crystal & system & theory & result \\
\hline
gaseous IrCp(CO)(PEt3) & - & PBE0-D3(BJ) & shortest Ir-C distance (centre to ligand) 1.810 Å; longest Ir-C distance (centre to ligand) 2.288 Å; Ir-P distance (centre to ligand) 2.226 Å; intrinsic atomic orbital charge on the central Ir 0.39 e; Bader charge on the central Ir 0.23 e \\
gaseous Ir(MeCp)(C2H4)⁻ & doublet, anion of: (ethylene)(methylcyclopentadienyl)iridium & ωB97X-D3(BJ) & shortest Ir-C distance (center to ligand) 2.071 Å; longest Ir-C distance (center to ligand) 2.273 Å; C2H4-Ir-MeCp angle 166 degrees \\
gaseous IrCp(C2Me2)(CO)⁺ & doublet, cation of: (2-butyne)(carbonyl)(cyclopentadienyl)iridium & ωB97X-D3(BJ) & shortest Ir-C distance (center to ligand) 1.907 Å; longest Ir-C distance (center to ligand) 2.264 Å; C-Ir-C2Me2 angle 97 degrees; C-Ir-Cp angle 127 degrees; C2Me2-Ir-Cp angle 136 degrees \\
gaseous IrCp(CO)(NMe3)⁻ & doublet, in loosely held pieces, anion of: carbonyl(cyclopentadienyl)(trimethylamine)iridium & ωB97X-D3(BJ) & shortest Ir-C distance 1.803 Å; Ir-N distance 4.248 Å \\
gaseous Ir(MeCp)(cod) & cod: 1,5-cyclooctadiene & PBE0-D3(BJ) & shortest Ir-C distance (centre to ligand) 2.093 Å; longest Ir-C distance (centre to ligand) 2.277 Å; intrinsic atomic orbital charge on the central Ir 0.82 e; Bader charge on the central Ir 0.56 e \\
gaseous Ir(EtCp)2⁻ & singlet, anion of: bis(ethylcyclopentadienyl)iridium & ωB97X-D3(BJ) & shortest Ir-C distance (center to ligand) 1.990 Å; longest Ir-C distance (center to ligand) 3.002 Å; EtCp-Ir-EtCp angle 165 degrees \\
gaseous IrCp(chd) & name: (1,3-cyclohexadiene)(cyclopentadienyl)iridium & ωB97X-D3(BJ) & shortest Ir-C distance (center to ligand) 2.106 Å; longest Ir-C distance (center to ligand) 2.268 Å; Cp-Ir-chd angle 175 degrees \\
gaseous Ir(MeCp)⁺ & doublet, cation of: (methylcyclopentadienyl)iridium & ωB97X-D3(BJ) & shortest Ir-C distance (center to ligand) 2.106 Å; longest Ir-C distance (center to ligand) 2.193 Å \\
gaseous Ir(EtCp)(CO)2⁻ & doublet, anion of: dicarbonyl(ethylcyclopentadienyl)iridium & ωB97X-D3(BJ) & shortest Ir-C distance (center to ligand) 1.817 Å; longest Ir-C distance (center to ligand) 2.512 Å; C-Ir-C angle 98 degrees; smallest C-Ir-EtCp angle 128 degrees; largest C-Ir-EtCp angle 135 degrees \\
gaseous Ir(C5Me5)(cod)⁺ & doublet, cation of: (1,5-cyclooctadiene)(pentamethylcyclopentadienyl)iridium & ωB97X-D3(BJ) & shortest Ir-C distance (center to ligand) 2.162 Å; longest Ir-C distance (center to ligand) 2.242 Å; C5Me5-Ir-cod angle 165 degrees \\
gaseous Ir(C2H4)2⁻ & singlet, anion of: bis(ethylene)iridium & ωB97X-D3(BJ) & shortest Ir-C distance (center to ligand) 2.039 Å; longest Ir-C distance (center to ligand) 2.100 Å; C2H4-Ir-C2H4 angle 143 degrees \\
gaseous Ir(allyl)(CO)⁺ & doublet, cation of: (allyl)(carbonyl)iridium & ωB97X-D3(BJ) & shortest Ir-C distance (center to ligand) 1.951 Å; longest Ir-C distance (center to ligand) 2.236 Å; C-Ir-allyl angle 140 degrees \\
gaseous IrCp(PMe3) & name: (cyclopentadienyl)(trimethylphosphine)iridium & ωB97X-D3(BJ) & shortest Ir-C distance (center to ligand) 2.238 Å; longest Ir-C distance (center to ligand) 2.279 Å; Ir-P distance 2.225 Å; Cp-Ir-P angle 139 degrees \\
gaseous Ir(MeCp)(C2H4)2⁺ & doublet, cation of: bis(ethylene)(methylcyclopentadienyl)iridium & ωB97X-D3(BJ) & shortest Ir-C distance (center to ligand) 2.168 Å; longest Ir-C distance (center to ligand) 2.237 Å; C2H4-Ir-C2H4 angle 94 degrees; smallest C2H4-Ir-MeCp angle 130 degrees; largest C2H4-Ir-MeCp angle 132 degrees \\
gaseous IrCp(N2)⁺ & doublet, cation of: (cyclopentadienyl)(dinitrogen)iridium & ωB97X-D3(BJ) & shortest Ir-C distance (center to ligand) 2.124 Å; longest Ir-C distance (center to ligand) 2.217 Å; Ir-N distance (center to ligand) 2.018 Å; Cp-Ir-N angle 138 degrees \\
gaseous Ir(MeCp)⁻ & quartet, anion of: (methylcyclopentadienyl)iridium & ωB97X-D3(BJ) & shortest Ir-C distance (center to ligand) 2.245 Å; longest Ir-C distance (center to ligand) 2.264 Å \\